Calculated properties

Crystal; Space group; System; Functional; Elastic strain energy [meV atom⁻¹]; Average in-plane stress (σ_xx + σ_yy)/2 (tensile > 0) [GPa]
SiTe2; Ibam; +0.75% biaxial strain in the (001) plane; rVV10; 0.306; 0.204
La2O2Se; I4/mmm; +1% biaxial strain in the (001) plane, other dimensions held; r2SCAN meta-GGA; 2.378; 1.989